Computed values

According to HSE, a regular Si-O bond near the interface of SiO2 on the polar faces of 4H-SiC (model 4) (1.4 Å into the amorphous SiO2 from interface 1, the Si face, (0001), of 4H-SiC against SiO2, total charge 0, reaction: Si-O + H2 → Si-H + H-O) (remark: one path at one site in one model; not checked against measurements) has an energy of the initial state relative to the neutral site alone and H2 in the gas of 0.05 eV, an energy of the transition state relative to the neutral site alone and H2 in the gas of 2.37 eV and an energy of the final state relative to the neutral site alone and H2 in the gas of 1.43 eV.